{"compound": "Pt₄Rh", "space_group": "R-3m", "method": "PBEsol", "volume per atom [Å^3/atom]": 14.7}